Q: What does AFQMC on cohesion (against r2SCAN) give for CaBe2As2 [P-3m1]?
A: The auxiliary-field quantum Monte Carlo correction to the cohesive energy is -0.14 eV atom⁻¹.

Task: estimate the r2SCAN result for MgAc2Sb4 [No. 115].
Answer: mean atomic volume 33.2 Å³ per atom

Task: estimate the r2SCAN+rVV10 result for CsLaTa2O7 [P4/mmm].
Answer: mass per unit volume 7.26 g/cm^3 and cohesive energy E_c 7.05 eV atom⁻¹

Task: estimate the DD-r2SCANH with spin-orbit coupling result for BaSiB2O6 [No. 1].
Answer: calculated band gap 9.52 eV

Q: What does HSE06 give for LiAs2O3Cl [No. 183]?
A: The calculated smallest direct gap is 5.64 eV.

Q: What does HSE06 give for lutetium niobate [No. 125]?
A: The calculated smallest direct gap is 5.18 eV.

Task: estimate the r2SCAN result for Mg3Cr2ReO8 [P-4m2].
Answer: max. atomic moment 2.26 Bohr magnetons, magnetic polarization J 0.00 T and magnetic energy difference ΔE = E_other − E_FM (lowest-energy other order) -159 meV per magnetic atom

Task: estimate the r2SCAN result for Bi2LuO4I [No. 123].
Answer: fully quasi-harmonic mean linear thermal expansivity at T = 300 K computed with r2SCAN 16.8 ppm/K and r²SCAN percentage of the remaining modes' thermal expansion offset at 300 K by modes that stiffen with increasing volume 0.0 %

Task: estimate the r2SCAN result for Ta4Ni2C [Fd-3m].
Answer: ΔH_f -0.47 eV atom⁻¹

Task: estimate the r2SCAN+U result for manganic sulfate [No. 14].
Answer: shear modulus of elasticity 33.9 GPa and elastic modulus (E) 85 GPa

Task: estimate the r2SCAN result for Fe2CaSrO6 [No. 8].
Answer: mean atomic volume 10.9 Å³ per atom

Task: estimate the r2SCAN result for AuLiCs2I6 [No. 139].
Answer: mass per unit volume 4.75 g/cm^3, E_compound − E_competing phases 53 meV per atom and cohesive energy E_c 2.41 eV atom⁻¹

Q: What does PBE give for KAlSe2 [I-42d]?
A: The mean atomic volume is 29.8 Å³ per atom.

Task: estimate the r2SCAN result for beta-NaFeO2-type magnesium silicon nitride.
Answer: ΔH_f -1.37 eV atom⁻¹

Q: What does r2SCAN give for ZnEu2H4I2 [No. 5]?
A: The mass per unit volume is 5.39 g/cm^3, the E_compound − E_competing phases is 42 meV per atom and the cohesive energy E_c is 2.82 eV atom⁻¹.

Task: estimate the r2SCAN+rVV10 result for ordered AuI0.75Br0.25 [No. 8].
Answer: ΔH_f -0.03 eV atom⁻¹

Q: What does r2SCAN+rVV10 give for bismuth selenochloride [No. 62]?
A: The ΔH_f is -0.82 eV atom⁻¹.

Task: estimate the r2SCAN result for PtIr3FeZr [No. 139].
Answer: ΔH_f -0.62 eV atom⁻¹

Q: What does G₀W₀@r2SCAN, before the exciton give for sodium tetrathiotantalate [No. 215]?
A: The calculated E_g (G0W0, no excitonic correction) is 5.96 eV.

Task: estimate the PBE result for trirutile lithium hexafluorotitanate.
Answer: shear modulus of elasticity 27 GPa and elastic modulus (E) 69 GPa

Q: What does a study of an altermagnet's splitting in HSE06 (with r2SCAN's k-mesh correction) give for OsPr2NaO6 [No. 14] (remark: from a coarse k-mesh)?
A: The average altermagnetic spin splitting (HSE06) is 0.015 eV.

Q: What does r2SCAN give for Re5Os2B4 [R-3m]?
A: The shear modulus of elasticity is 165 GPa and the elastic modulus (E) is 430 GPa.

Task: estimate the r2SCAN+U result for V2WO6 [P42/mnm].
Answer: mass per unit volume 6.61 g/cm^3 and E_compound − E_competing phases -35 meV per atom
Experimentally, V2WO6 (P42/mnm) has a density of 6.64 g/cm³ (trirutile, powder, X-ray density).

Q: What does r2SCAN+U, by a search for non-collinear orders give for cubic perovskite potassium manganese trifluoride [No. 221]?
A: The total magnetization from a noncollinear calculation is 0.00 μB per formula unit.

Task: estimate the r2SCAN result for marcasite-type NiSe2 [Pnnm].
Answer: net magnetization 0.00 μ_B/atom

Q: What does PET-OMat corrected by r2SCAN, by classical dynamics give for CuTbO2 [No. 166] (temperature: 1200)?
A: The mean CLTE, 300 K to 1200 K (MD, DFT-corrected potential) is 5.3 ppm/K.

Task: estimate the PBE result for lead(IV) chloride [No. 11].
Answer: mass per unit volume 3.35 g/cm^3, E_compound − E_competing phases -6 meV per atom and cohesive energy E_c 2.46 eV atom⁻¹

Q: What does r2SCAN give for Co2KSeS [No. 107] (remark: the magnetic order is undecided)?
A: The max. atomic moment is 2.20 Bohr magnetons, the magnetic polarization J is 0.00 T, the abs(P(E_F)) is 0.0 % and the magnetic energy difference ΔE = E_other − E_FM (lowest-energy other order) is -1 meV per magnetic atom.

Q: What does HSE06 give for Hf3GeO7 [No. 160]?
A: The net magnetization is 0.00 μ_B/atom.

Q: What does r2SCAN+rVV10 give for BeZr2Hf3Sb3 [No. 193]?
A: The mean atomic volume is 19.8 Å³ per atom.

Q: What does r2SCAN give for MoNb2Zr2B4 [No. 71] (NM calculation)?
A: The calculated band gap is 0.00 eV.

Q: What does r2SCAN give for As3POS5 [No. 8]?
A: The mass per unit volume is 2.62 g/cm^3, the E_compound − E_competing phases is 44 meV per atom and the cohesive energy E_c is 3.38 eV atom⁻¹.